polar orthorhombic (Pca21) Hf<sub>0.75</sub>Zr<sub>0.25</sub>O<sub>2</sub> with Mg on 6.25% of the cation sites and compensating vacancies on 3.12% of the O sites, stress-free, one quasi-random Hf23Zr7Mg2O62 cell, uniform polarization reversal through the tetragonal structure; HSE06 on r²SCAN+rVV10 geometries (remark: not checked against measurements); ferroelectric switching barrier 38.0 meV per formula unit
polar orthorhombic (Pca21) HfO2 with Al on 6.25% of the cation sites and Ta on 6.25% of the cation sites, (001) film at 0% biaxial strain, one quasi-random Hf28Al2Ta2O64 cell, uniform polarization reversal with the polar and spacer layers swapping roles; r²SCAN+rVV10 (remark: not checked against measurements); ferroelectric switching barrier 50.0 meV per formula unit; relative energy of the reversed state (initial state = 0, dopants not redistributed) 9.4 meV per formula unit; spontaneous polarization P<sub>s</sub> (half the switched charge along c) 48.9 μC/cm²
polar orthorhombic HfO<sub>2</sub> with Sn substituting for 6.25% of the cations, (001) film at -2% biaxial strain, one quasi-random Hf30Sn2O64 cell, lowest unconstrained path found for polarization reversal in 32 formula units; DFT-LDA (remark: not checked against measurements; the path passes a structure below both polar states); ferroelectric switching barrier 34.3 meV per formula unit
wurtzite Al0.75Sc0.25N with Mg on 8.33% of the cation sites and Ti on 8.33% of the cation sites, stress-free, one quasi-random Al28Sc12Ti4Mg4N48 cell, uniform polarization reversal through the layered hexagonal structure; DFT (PBEsol) (remark: not checked against measurements); ferroelectric switching barrier 32.9 meV per formula unit; relative energy of the reversed state (initial state = 0, dopants not redistributed) 10.2 meV per formula unit; spontaneous polarization P<sub>s</sub> (half the switched charge along c) 105.5 μC/cm²
polar orthorhombic Hf<sub>0.5</sub>Zr<sub>0.5</sub>O<sub>2</sub> with Ce substituting for 6.25% of the cations, (001) film at +3% biaxial strain, one quasi-random Hf15Zr15Ce2O64 cell, uniform polarization reversal with the polar and spacer layers swapping roles; r2SCAN meta-GGA (remark: not checked against measurements); ferroelectric switching barrier 1.2 meV per formula unit; relative energy of the reversed state (initial state = 0, dopants not redistributed) -0.3 meV per formula unit; spontaneous polarization P<sub>s</sub> (half the switched charge along c) 34.2 μC/cm²
polar orthorhombic (Pca21) ZrO2 with Y on 3.12% of the cation sites, Gd on 3.12% of the cation sites and compensating vacancies on 1.56% of the O sites, stress-free, one quasi-random Zr30YGdO63 cell, uniform polarization reversal with oxygen crossing the cation planes, through Pbcm; r2SCAN meta-GGA (remark: not checked against measurements); ferroelectric switching barrier 142.1 meV per formula unit; relative energy of the reversed state (initial state = 0, dopants not redistributed) 2.7 meV per formula unit; spontaneous polarization P<sub>s</sub> (half the switched charge along c) 67.7 μC/cm²
Mg and Sn co-doped wurtzite GaN (8.33% and 8.33% of cation sites, respectively), stress-free, one quasi-random Ga40Mg4Sn4N48 cell, uniform polarization reversal through the layered hexagonal structure; HSE06 on r²SCAN+rVV10 geometries (remark: not checked against measurements); ferroelectric switching barrier 404.4 meV per formula unit
wurtzite AlN with Ca on 8.33% of the cation sites and Hf on 8.33% of the cation sites, (0001) film at +2% biaxial strain, one quasi-random Al40Ca4Hf4N48 cell, uniform polarization reversal through the layered hexagonal structure; HSE06 on r²SCAN+rVV10 geometries (remark: not checked against measurements); ferroelectric switching barrier 237.0 meV per formula unit
6.25 cat% Y-doped polar orthorhombic HfO<sub>2</sub> (Pca21) with charge-compensating vacancies on 1.56% of the oxygen sites and dopants sequentially filling neighboring cation layers perpendicular to the c axis, stress-free, Hf30Y2O63 cell, uniform polarization reversal with oxygen crossing the cation planes, through Pbcm; HSE06 on r²SCAN+rVV10 geometries (remark: not checked against measurements); ferroelectric switching barrier 184.6 meV per formula unit
wurtzite AlN with Si on 4.17% of the cation sites and C on 4.17% of the anion sites, stress-free, one quasi-random Al46Si2C2N46 cell, lowest unconstrained path found for polarization reversal in 48 formula units; HSE06 on r²SCAN+rVV10 geometries (remark: not checked against measurements); ferroelectric switching barrier 88.8 meV per formula unit
wurtzite polymorph of Al<sub>0.67</sub>Sc<sub>0.33</sub>N with P substituting for 4.17 of every 100 anions, stress-free, one quasi-random Al32Sc16P2N46 cell, uniform polarization reversal through the layered hexagonal structure; DFT (PBEsol) (remark: not checked against measurements); ferroelectric switching barrier 116.9 meV per formula unit; relative energy of the reversed state (initial state = 0, dopants not redistributed) 2.9 meV per formula unit; spontaneous polarization P<sub>s</sub> (half the switched charge along c) 108.0 μC/cm²
Pca2₁ ZrO<sub>2</sub>, (101) film at -2% biaxial strain, lowest unconstrained path found for polarization reversal in 32 formula units; HSE06 on r²SCAN+rVV10 geometries (remark: not checked against measurements); ferroelectric switching barrier 54.2 meV per formula unit